[HSEsol] rhombohedral AlZn4 (0001) surface (R-3m, #166), 10.9 Å film: electron work function = 4.4 eV
[DFT (r2SCAN)] orthorhombic CdBa (Pmma, #51): average DOS within approximately ±0.4 eV of the Fermi level = 0.826 states/eV per atom, GH = 13.53 GPa, E_Hill = 33.74 GPa, Poisson's ratio (Hill) = 0.247, longitudinal sound speed in the polycrystalline material = 2.715 km s⁻¹, transverse acoustic velocity vT in polycrystalline form = 1.575 km s⁻¹
[MACE-MPA-0 (machine-learned potential)] triclinic ThCs2H2S4 (P-1, #2): GH = 8.46 GPa, E_Hill = 21.75 GPa, Poisson's ratio (Hill) = 0.286, longitudinal sound speed in the polycrystalline material = 2.688 km s⁻¹, transverse acoustic velocity vT in polycrystalline form = 1.472 km s⁻¹, Debye temperature from elastic wave velocities = 157.8 K
[hybrid DFT (HSE06)] La3SeO3 (R-3): volume = 22 A^3/atom
[DFT (r2SCAN)] Cs2KI3, (11-20) film, about 10 Å thick ({110} on the underlying cubic axes): valence band maximum below the vacuum level = 5.4 eV
[DFT (r2SCAN)] tetragonal MnAg2SiS4 (I-42m, #121): ΔHf = -0.7 eV atom⁻¹
[DFT (PBEsol)] hexagonal NbZr3C2N2 (P-6m2, #187): lowest zone-center optical phonon frequency (negative if imaginary) = 121.0 1/cm
[DFT (r2SCAN)] NaBS2 (R-3c), As substituting for S (2-fold site), 1 in 24: substitutional energy = 2.7 eV
[DFT (r2SCAN)] Hf10Ga6C (P-31m), neutral Hf-on-Ga antisite, 34-atom cell, from the pure elements: formation enthalpy = 2.8 eV
[vdW-DF3-opt2] antiperovskite InSc3N, substitutional O impurity at the N site, 1 in 8: average DOS within approximately ±0.4 eV of the Fermi level = 0.505 states/eV per atom
[MACE-MPA-0 (machine-learned potential)] Ir2Rh2Zn2AlIn (P-42m): GH = 78.24 GPa, E_Hill = 204.8 GPa, highest Γ-point phonon frequency of the simulation cell = 293.8 1/cm, ΔE_mix vs. P-43m IrRhZnAl and P-43m IrRhZnIn = 27.41 meV/atom, Poisson's ratio (Hill) = 0.309, longitudinal sound speed in the polycrystalline material = 4.810 km s⁻¹
[r2SCAN+D3(BJ)] tetragonal Y4SiAs2Se (100) surface (I-4m2, #119), 5.7 Å film (remark: doubtful: it includes the strain energy of another functional's geometry): surface energy = 0.9 J/m2
[PET-OMAD-S (machine-learned potential)] orthorhombic Ga5As3Se3 (Pmm2, #25): GH = 26.34 GPa, E_Hill = 65.93 GPa, Poisson's ratio (Hill) = 0.252, longitudinal sound speed in the polycrystalline material = 3.925 km s⁻¹, transverse acoustic velocity vT in polycrystalline form = 2.261 km s⁻¹, Debye temperature from elastic wave velocities = 260.1 K
[LDA+U] monoclinic Gd2O3 (C2/m): largest single-site spin moment (m_max) = 6.861 μB
[DFT (r2SCAN)] trigonal SnNb6S8 (P-3, #147), substitutional Cl impurity at the S site (4-fold site), 1 in 24: substitutional energy = 0.7 eV
[DFT (LDA)] Ru4IrCo5 (P3m1), Cu substituting for Co (site 1 of 5), 20% Cu: average DOS within approximately ±0.4 eV of the Fermi level = 1.004 states/eV per atom, spin polarisation of the electronic states near the Fermi level = -17.37 %, net magnetic moment of the simulation cell (spin only) = 5.846 μB, largest single-site spin moment (m_max) = 1.582 μB
[DFT (r2SCAN)] rhombohedral CuNO3 (R-3c, #167), substitutional Cd impurity at the Cu site, 1 in 8: substitutional energy = -0.5 eV
[hybrid DFT (HSE06)] rhombohedral Al5PAsSb3 (R3m, #160): ΔHf = -0.4 eV atom⁻¹
[DFT (r2SCAN)] Y2AsTe (C2/m): lattice parameter a = 7.274 angstrom, cell parameter along the b axis = 4.199 angstrom, c = 7.474 angstrom, density = 5.850 g/cm3, mean NN distance = 2.937 angstrom, average distance from Y to its 6 nearest neighbors = 3.006 angstrom
[r2SCAN+SOC] LaZr2Ir2 (I4/mmm), neutral Ir interstitial, 25-atom cell: average DOS within approximately ±0.4 eV of the Fermi level = 0.658 states/eV per atom
[HISS] GaMo2C MAX phase (10-10) surface (P63/mmc, #194), 10.5 Å film: electron work function = 3.9 eV
[r2SCAN+D3(BJ)] orthorhombic Ag2Te3 (010) surface (Immm, #71), 13.0 Å film: calculated band gap = 0.0 eV
[SevenNet-l3i5 (machine-learned potential)] tetragonal Au2Nb3 (I4/mmm, #139), substitutional Co impurity at the Au site, 1 in 10: substitutional energy = 0.5 eV
[hybrid DFT (HSE06)] orthorhombic AlZn7Sr2 (C222, #21), substitutional Na impurity at the Sr site, 1 in 6: substitutional energy = 1.4 eV